First-principles data

| compound | symmetry | theory | threshold energy for direct absorption of 1 per micrometer [eV] | calculated onset–gap separation (E_onset − E_gap) [eV] | threshold energy for direct absorption of 10 per micrometer [eV] | direct absorption coefficient at 589 nm [per μm] | photovoltaic efficiency limit of a 0.5 μm film from direct optical transitions [%] |
|---|---|---|---|---|---|---|---|
| C6H2N14O4 | P21/c, no. 14 | r2SCAN+rVV10 shifted to the HSE06 gap | 3.50 | 0.13 | 3.57 | 0.00 | 1.2 |